Simulation summary

[r2SCAN with HSE06 band edges + a hydrogenic model with r2SCAN's band mass] zinc-blende CdS (space group F4̄3m, no. 216), La at the Cd position (La_Cd), dopant-favourable growth limit, (Δμ_La, Δμ_Cd) = (-3.84, 0) eV with respect to the elements (remark: not checked against measurements): formation energy at the VBM for charge state 0 = 1.50 eV
[ωB97X-D3(BJ)] the transition state of the gas-phase oxidative addition NbCp(CO)3 + Si2H6 → Nb(SiH3)2Cp(CO)3, singlet path: imaginary frequency magnitude = 338 cm^-1, Σq_Hirshfeld (atoms of reactant 1) = 0.07 e
[PBEsol ΔSCF on r2SCAN geometries] rhombohedral perovskite LaAlO₃, N at the O position (N_O), charge +3, atom: N with 2 O at 1.46 to 1.51 Å, 1 Al at 1.83 Å and 2 La at 2.41 to 2.66 Å, part of the defect (remark: such values missed their lab check): N 1s core-level binding energy shift relative to substitutional N on the O site in charge state -1 = 6.40 eV
[HSE06 on r2SCAN geometries] amorphous mixed oxide of indium, gallium and zinc in the atomic proportions 2:1:1, O atom (bonded to 1 In, 1 Ga and 2 Zn; 2.81 Å from the defect) at an O vacancy holding one H (charge +1; as H on metal; the missing O was bonded to 2 In and 2 Zn; nearest metals Zn at 2.0 Å, In at 2.2 Å, In at 2.2 Å, Zn at 2.5 Å and Zn at 3.5 Å) (remark: such values missed their lab check; a learned potential made the glass; the sign means little, as η is near 1): ¹⁷O quadrupolar coupling constant C_Q = -1.96 MHz
[DLPNO-CCSD(T)/CBS//B3LYP-D4 plus ωB97M-V/SMD solvation] the aqueous oxidation of the Si-C bond of Si(OH)3-CH3 (a cluster model of a low-k organosilicate) by HO2⁻, 3 further explicit waters, etchant at 1 mol/L, multistep oxidation (remark: this method missed its lab check): Gibbs free energy of the reactant complex relative to the separated reactants at 25 °C = -8.6 kJ/mol, Gibbs energy of activation Δ‡G for TS1 measured from the isolated reactants (formation of the Si-O bond, 25 °C) = 32.6 kJ/mol, G(adduct intermediate) − G(separated reactants) at 25 °C = 27.3 kJ/mol, Gibbs energy of the second transition state relative to the separated reactants (C-O forms, Si-C breaks, O-O breaks and H transfer, 25 °C) = 97.8 kJ/mol, ΔG(separated reactants → product complex) at 25 °C = -339.5 kJ/mol
[r2SCAN+rVV10] polar orthorhombic Hf₀.₅Zr₀.₅O₂ doped with 6.25% Sc (cation-site basis) with both compensating (1.56%) and uncompensated (3.12%) vacancies on the O sites, no applied stress, one SQS realization with cell contents Hf₁₅Zr₁₅Sc₂O₆₁ (remark: not checked against measurements): a = 5.241 angstrom, lattice parameter b = 5.036 angstrom, c-axis length = 5.059 angstrom
[scalar-relativistic ωB97M-V] Lu–Tl pair (neutral atoms, isolated), lowest state identified, spin-unrestricted SCF (remark: unlike r2SCAN's): N↑ − N↓ at 0.6 Å separation = 0.00, N↑ − N↓ at 0.8 Å separation = 0.00, N↑ − N↓ at 0.9 Å separation = 0.00, N↑ − N↓ at 1.2 Å separation = 2, N↑ − N↓ at 1.3 Å separation = 2, N↑ − N↓ at 1.4 Å separation = 2
[r2SCAN on r2SCAN+rVV10 geometries] proton bound to O at the 180° domain wall on (100) in tetragonal PbTiO3, SrTiO₃-clamped a and b axes, net charge +1 on the defect, crystal coordinates (0.5, 0.5, 0) in the non-polar parent cell, defect density on the wall 1 per 65 Å², wall moving as a whole flat front (remark: not checked against measurements; the path didn't fully converge; the true top may be higher; uncorrected for its images' field, which can attract the wall): energy barrier for the DW to step through the point defect, easy direction of motion = 0.169 eV, activation energy of the single wall step that crosses the defect, taken in the harder direction = 0.170 eV, overall barrier to wall passage through the defect, lower-barrier direction = 0.504 eV, E_a for domain-wall motion past the defect (overall, hard direction) = 0.505 eV
[DFT-HSE06] wurtzite GaN (space group P63mc), O on N's site next to a vacancy of Ga, charge -1, spin 1/2, about C1 symmetry, nucleus: N with 3 Ga at 1.92 to 1.93 Å, with the most spin: atomic p spin population ρ_p (PAW sphere) = 0.540 electrons
[HSE06 ΔSCF on r2SCAN+rVV10 geometries] α-cristobalite SiO₂(101) with 4.9 Q³ silanols/nm², surface O atom (bonded to Si, and to Al of the adsorbate; 0.3 Å below the adsorbate-free surface's top heavy atom) beside the adsorbed product of the step O-SiMe3* + AlMe3 → O-AlMe2* + SiMe4 (earlier: SiMe3(NMe2) binds at O-H and loses NMe2 as HNMe2), coverage = 0.61/nm2 (remark: its lab check passed, but had no case like this; the product may have lower forms): E_B(O 1s) (adsorbate-free surface E_vac = 0, calibrated to one experimental line) = 536.58 eV, ΔE_B(O 1s) relative to the substrate line = -1.37 eV
[r2SCAN + T-matrix and Boltzmann transport] beta-Si₃N₄ (space group P6₃/m, no. 176), C at the N position (C_N), -1 charged defects on the threefold-axis N site (2c), 1×10^20 per cm³, phonon scattering by free carriers not included, mean over crystal directions (remark: this method missed its lab check on dopants that give free carriers; the defect's scattering is probably a little low; the change in the bonds probably reaches beyond the atoms calculated; this method makes the pure crystal's conductivity far too high; a defect's relative effect may be much too large): lattice thermal conductivity reduction at 300 K = 12 %
[transition-state theory on rev-vdW-DF2 with r2SCAN+rVV10's prefactor] a single Ru adatom on bare AlN(10-10) (remark: the same calculation in r2SCAN+rVV10 missed its lab check on barriers; assumes that the spin changes freely along the path; functionals disagree on its spin; the prefactor is assumed, and may be tenfold off): single-path hopping rate in the most favorable direction at 25 °C = 15 s⁻¹, single-path hopping rate in the most favorable direction at 100 °C = 2500 s⁻¹, single-path hopping rate in the most favorable direction at 250 °C = 810000 s⁻¹, single-path hopping rate in the most favorable direction at 400 °C = 2e+07 s⁻¹
[r2SCAN+rVV10] amorphous HfO₂ with 6.7 OH per 100 Å² of surface, reaction O-H* + Hf(MeCp)2Me(OMe) → O-Hf(MeCp)2Me* + MeOH (Hf(MeCp)2Me(OMe) = methoxo(methyl)bis(methylcyclopentadienyl)hafnium) at a full inhibitor layer of acetylacetone (enol) (bound by Hacac + OH* → C5H7O2* + H2O; 3.3 per nm²), supercell area of 1.19 nm² (remark: a spectator ligand has slipped on or left its metal; a surface atom is drawn up, over an unknown barrier; an unconfirmed saddle; one patch of a glass that a learned potential made): transition-state H-O distance of the reacting pairs, shorter of the two = 1.11 angstrom, longer reacting H-O distance at the transition state = 1.33 angstrom, transition-state Hf-O distance of the reacting pairs, shorter of the two = 2.13 angstrom, longer reacting Hf-O distance at the transition state = 2.25 angstrom
[G0W0@r2SCAN + r2SCAN+rVV10 relaxation energies] 1T-HfS₂, Ge at the S position (Ge_S) (remark: a charge may not be stable; a doubtful quasiparticle; not converged with the cell's size; not checked against measurements): E(-1/-2) - E_VBM = 1.93 eV
[DFT-r2SCAN] an extra O atom in amorphous Ir45Ta55, mean over cells, at the highest saddle of the easiest endless path (remark: a learned potential made the glass): distance from O to the nearest host atom = 1.98 Å, coordination number of O = 4
[rev-vdW-DF2] CH₃CH₂CH₂C bound to the Si-terminated (210) face of HfSi (unit cell with b < c < a): minimum adsorbate–surface C–Si distance = 1.88 angstrom, minimum adsorbate–surface C–Hf distance = 2.14 angstrom, minimum adsorbate–surface H–Hf distance = 2.31 angstrom, max. C-C bond length (adsorbate) = 1.53 angstrom, adsorbate C–H bond length = 1.15 angstrom
[binary-encounter-Bethe (BEB) theory on Hartree-Fock orbitals with an ωB97M-V threshold] gaseous RuF3Cl, name: chlorotrifluororuthenium (remark: not checked against measurements; its ionization threshold is unsure; Hartree-Fock's electronic state may differ from DFT's; a ground state's spin is unsure): electron-impact total ionization cross section (TICS) at 100 eV = 8.94 Å², electron-impact total ionization cross section (TICS) at 200 eV = 8.00 Å², electron-impact total ionization cross section (TICS) at 500 eV = 5.19 Å², electron-impact total ionization cross section (TICS) at 1000 eV = 3.28 Å²
[rev-vdW-DF2] splitting of chemisorbed SiHCl into adsorbed SiCl and a hydrogen adatom on Si-terminated WSi₂(112) with the tetragonal structure (remark: not checked against measurements): reaction energy at infinite separation of the adsorbed species = -0.16 eV
[r2SCAN+rVV10 with HSE06 band edges] zinc-blende GaSb (space group F-43m), Mo on Ga's site (remark: an unsure finite-size correction; spin-orbit coupling matters here, and is left out; less sure for a partly filled d or f shell; a charge may not be stable): E(0/-1) - E_VBM = 0.77 eV, E_CBM - E(0/-1) = 0.11 eV
[RPBE] interstitial N at the (113) twin boundary in C54 TiSi2, 1.4 solute atoms per nm², with a the shortest axis and c the longest (remark: not checked against measurements): E_seg at the most stable site vs. the same site type in bulk TiSi₂ (negative if bound) = -1.73 eV
[RPBE//r2SCAN+rVV10] monolayer MoS₂ + 11.5 F/nm² adsorbed, removal of one surface atom as MoF6(g), cell area 1.40 nm² (remark: not checked against measurements; a rebuilt layer, which a real surface needn't reach; an upper bound; its electronic state is in doubt): lowest removal energy found among the sites, with any ligands supplied by the surface = 1.78 eV
[DFT-r2SCAN] MgAl2O4 spinel (space group Fd-3m), interstitial Cl (remark: the guest may have taken a host atom's site): QTAIM charge of the Cl atom with the defect in the 0 charge state = -0.91 e, QTAIM charge of the Cl atom with the defect in the -1 charge state = -0.92 e
[LAK on r2SCAN geometries] amorphous In-Ga-O with In:Ga = 1:1, O atom (bonded to 3 In and 1 Ga; 2.88 Å from the defect) at an O vacancy holding one H (charge +1; as H on metal; the missing O was bonded to 1 In and 2 Ga; nearest metals Ga at 1.8 Å, In at 2.0 Å, Ga at 2.7 Å, Ga at 3.0 Å and In at 3.2 Å) (remark: such values missed their lab check; a learned potential made the glass; the sign means little, as η is near 1): ¹⁷O quadrupolar coupling constant C_Q = -2.30 MHz
[DFT-r2SCAN] monoclinic ZrO₂ (space group P2₁/c, no. 14), Zr monovacancy (V_Zr), total magnetic moment 0 μB for q = -2 and 1 μB for q = -3, metastable configuration at q = -3 (remark: one charge is never the lowest (negative U); one vibration describes it poorly; the host also self-traps holes; from an extrapolated curve; such barriers missed their lab check, and real ones can be far lower): classical barrier for hole capture at charge state -3 (configuration-coordinate diagram) = 0.54 eV, Marcus barrier height for hole trapping at the defect with charge -3 = 0.24 eV